Computed values

otherwise H-covered Ge(001)-2×1, strained by −1.5% in its plane, reaction Cl* + H* → HCl(g) (recombinative desorption; both atoms leave one Ge atom) with both atoms from the first of two neighbouring top atoms that aren't dimerised (GeH-Cl and GeH-H), 2.48 nm² cell by transition-state theory on RPBE//r²SCAN+rVV10 (remark: r2SCAN+rVV10 missed its lab check on barriers) => log10 of k in 1/s for the activated step at a temperature of 300 °C 0.4, log10 of k in 1/s for the activated step at a temperature of 400 °C 2.4, log10 of k in 1/s for the activated step at a temperature of 500 °C 3.9
pristine TiN(100) surface, reaction HfCl4 → HfCl3* + Cl* (dissociative adsorption), periodic surface cell, 1.16 nm² by transition-state theory on RPBE//r²SCAN+rVV10 (remark: r2SCAN+rVV10 missed its lab check on barriers; its electronic state is in doubt) => log10 of the rate constant in s⁻¹ from the adsorbed state at 100 °C -5.8, log10 of the rate constant in s⁻¹ from the adsorbed state at 200 °C -1.8, log10 of the rate constant in s⁻¹ from the adsorbed state at 300 °C 0.9, log10 of the rate constant in s⁻¹ from the adsorbed state at 400 °C 2.8